compound, space group, case, method, result
CsZn4P3, P4/mmm, -1.2% uniaxial strain along [001], GGA-PBEsol, "energy relative to the unstrained cell 0.415 meV/atom; uniaxial stress, positive in tension -0.420 GPa"
beta-GaN, -, "-3% biaxial strain in the (110) plane, other dimensions held", Stillinger-Weber (force field), "energy relative to the unstrained cell 32.66 meV/atom; mean in-plane stress, positive in tension -16.17 GPa"
Ruddlesden-Popper Ba2SnO4, -, +1.5% uniaxial strain along [100], r²SCAN, "energy relative to the unstrained cell 1.656 meV/atom; uniaxial stress, positive in tension 2.342 GPa"
TiAu4, I4/m, +1.6% biaxial strain in the (110) plane, GGA-PBEsol, "energy relative to the unstrained cell 5.478 meV/atom; mean in-plane stress, positive in tension 3.189 GPa"
rock-salt SrO, Fm-3m, -0.8% uniaxial strain along [111], PET-MAD-S 1.6 (machine-learned potential), "energy relative to the unstrained cell 0.476 meV/atom; uniaxial stress, positive in tension -1.093 GPa"
cubic Ca2Sn, -, -2% uniaxial strain along [001], GGA-PBEsol, "energy relative to the unstrained cell 2.733 meV/atom; uniaxial stress, positive in tension -1.226 GPa"
Cd2SnSiAs4, I-42m, +1.2% uniaxial strain along [100], MACE-MPA-0 (machine-learned potential), "energy relative to the unstrained cell 0.367 meV/atom; uniaxial stress, positive in tension 0.370 GPa"
zinc-blende AlN, -, +3% biaxial strain in the (001) plane, mBEEF, "energy relative to the unstrained cell 16.17 meV/atom; mean in-plane stress, positive in tension 8.178 GPa"